Computed values

Crystal	System	Method	Remark	q_ads(TS), net Bader charge [e]
the reaction Ru(CH2CHCHCH2)(PhEt)* → Ru(CH2CHCHCH2)* + PhEt* on Ru(0001) precovered with 7.5 NH per nm²	1.59 nm² cell, PhEt: ethylbenzene	rev-vdW-DF2	the layer has a lower arrangement that the search missed; the saddle has no imaginary mode on a rigid slab	-0.53